Calculated properties

Q: What does DFT-r2SCAN give for near-interface V_O in a HfO2/SiO2/Si(001) heterostructure (1.7 Å into the amorphous SiO2 from interface 3, the second interface of SiO2 with HfO2, at a site bonded to 2 Si) (remark: one site in one model; shallow levels aren't counted)?
A: The stable charge across the gap of Si is 0.00 e.